Computed values

Formula  Space group  Method  Formation energy per atom [eV/atom]
Cs2Cu4ScReTe4Se4  No. 5  r2SCAN  -0.61
Na2Sr3CaZn5Si5  No. 160  r2SCAN+rVV10  -0.41
AgPb2Nb3O10  No. 8  HSEsol  -2.16
RbK2Tl2In2I7  No. 166  HSE06  -1.06